Task: estimate the optB88-vdW//rev-vdW-DF2 result for WO2F_ads on tungsten (110) (remark: the same calculation in rev-vdW-DF2 missed its lab check).
Answer: adsorption energy E_ads (negative = bound) -5.16 eV and formation energy ΔE_f with respect to solid tungsten and gaseous HF, H2O and H2 -3.74 eV

Q: What does transition-state theory on rev-vdW-DF2//r2SCAN+rVV10 give for the reaction SiMe3(NMe2) → SiC5H15N(H)* (in which the surface's O-H bond parts, with what it took from the surface in brackets; SiMe3(NMe2) = (dimethylamino)trimethylsilane) on amorphous Ta2O5 with 4.7 OH per nm² (1.27 nm² cell, gas at 10 Pa) (remark: this method missed its lab check on sticking probabilities; no saddle was found; one patch of a glass that a learned potential made; the product can fall back, so it assumes a further step that takes 1 s; the slab has a lower form)?
A: The common logarithm of the net per-site reaction rate in s⁻¹ at 150 °C, competition from other reactions ignored is -0.2, the common logarithm of the net per-site reaction rate in s⁻¹ at 250 °C, competition from other reactions ignored is -2.9, the common logarithm of the net per-site reaction rate in s⁻¹ at 350 °C, competition from other reactions ignored is -4.7 and the common logarithm of the net per-site reaction rate in s⁻¹ at 450 °C, competition from other reactions ignored is -6.0.

Q: What does r2SCAN+rVV10 give for the reaction Si-N + HBr → Si-Br + H-N of one molecule with one Si-N bond in a-SiCN:H with 39 at.% H (modeled as Si36N22C28H54) (one scissile bond (1.76 Å, chosen for a low TS), attacked Si center bonded to 1 H, 1 N and 2 C, leaving-group N to 3 Si at 112° and 128° to the scissile bond) (remark: the glass is a bond-switching model)?
A: The ZPE-corrected minus uncorrected reaction energy (both measured from the free gas and the empty glass) is 0.16 eV.

Task: estimate the transition-state theory on optB88-vdW//r2SCAN+rVV10 result for the reaction Ru(EtCp)2 → C14H17Ru* + H* (by C-H scission; Ru(EtCp)2 = bis(ethylcyclopentadienyl)ruthenium) at a full inhibitor layer of aniline (bound by aniline + OH* → C6H6N* + H2O; 3.6 per nm²) on wurtzite CoO(0001) with 5.7 bridging OH per nm² (a model of native cobalt oxide) (A = 1.40 nm², P = 10 Pa) (remark: not checked against measurements; an unconfirmed saddle; other bonds change too; this method nearly closes the oxide's gap; with estimated vibrations).
Answer: log10(k_rev/s⁻¹) at 250 °C 7.6

Task: estimate the r2SCAN+rVV10 result for an anatase TiO2 supercell of 16 formula units with 1 Ca substituting for Ti and 2 F for O (lowest-energy configuration found, relaxed to zero stress, space group P-4m2) (remark: not checked against measurements).
Answer: mean Ti–X distance (X = bonded atom) 1.935 Å, CN_eff(Ti) 5.8, mean Ca–X distance (X = bonded atom) 2.290 Å and CN_eff(Ca) 6

Task: estimate the HSE06 hybrid DFT result for Sc-substituted wurtzite AlN (27.1% cation-site substitution) (cell and ions relaxed to zero stress, one Al35Sc13N48 SQS cell, single ferroelectric domain).
Answer: piezoelectric stress constant e33 2.26 C/m², piezoelectric stress constant e31 -0.71 C/m², piezoelectric stress constant e15 -0.26 C/m² and substrate-clamped piezoelectric coefficient (e31,f) -1.95 C/m²

Task: estimate the optB88-vdW//rev-vdW-DF2 result for NH3(ads) → NH2(ads) + H(ads) on Mo(110) at a (CH3)3CN precoverage of 2.9 nm⁻² (cell cross-section 1.75 nm^2) (remark: the same calculation in rev-vdW-DF2 missed its lab check on clean surfaces' barriers; the clean surface's cell may differ in width).
Answer: change in transition-state energy from the clean surface, with both energies relative to the gas 0.17 eV

Task: estimate the r2SCAN+rVV10 result for a full inhibitor layer of (tert-butyl)(dimethylamino)dimethylsilane (bound by SiMe2(tBu)(NMe2) + H* → SiC6H15* + C2H7N) on amorphous HfO2 with 6.7 OH per 100 Å² of surface (1.19 nm² slab cell, inhibitor loading 1.7 molecules/nm²) (remark: one patch of a glass that a learned potential made; this layer may not form).
Answer: highest occupied state of the slab referenced to the vacuum level -5.69 eV and vacuum-referenced conduction band minimum (CBM) of the slab -1.40 eV

Q: What does rev-vdW-DF2 give for HexSH adsorbed on bare Ru(0001) (not dissociated, surface concentration 0.99E14 cm-2) (remark: at best metastable, as a reacted form is lower in r2SCAN+rVV10)?
A: The min. d(S–Ru), adsorbate S to surface Ru is 2.32 Å.

Task: estimate the r2SCAN+rVV10 result for Co adatom on free-standing phosphorene (remark: the same atoms are lower as another defect; not checked against measurements).
Answer: E_form of the neutral defect relative to bulk hcp Co 1.67 eV

Q: What does harmonic transition-state theory on rev-vdW-DF2 give for the reaction Ni(CH3NC(CH3)NCH2)(Me-amd)* → Ni(Me-amd)* + CH3NC(CH3)NCH2* on Al/Ni-terminated NiAl(110) (Me-amd: N,N'-dimethylacetamidinate) (remark: this method missed its lab check on barriers)?
A: The log10 k_fwd (s⁻¹) at 200 °C is 10.2, the log10 k_fwd (s⁻¹) at 300 °C is 10.8, the log10 k_fwd (s⁻¹) at 400 °C is 11.3 and the log10 of the reverse rate constant in s⁻¹ at 300 °C, per site at unit coverages is 8.7.

Task: estimate the rev-vdW-DF2 on r2SCAN+rVV10 geometries result for the reaction B-O + NH3 → B-NH2 + H-O of one molecule with one B-O bond in BSG (Si30B8O72, B:Si = 4:15) (for the bond with the lowest-lying transition state identified) (remark: barely checked against measurements; the glass is a bond-switching model; probably about 0.2 eV too low, to judge by coupled cluster on molecules).
Answer: E_act with respect to the molecule's most favorable state next to the bond 1.32 eV